First-principles data

| Formula | Method | Energy from the start [eV] |
|---|---|---|
| Si: the Si(001) surface with 1 N and 3 O added, structure f14380 | PBEsol | -0.58 |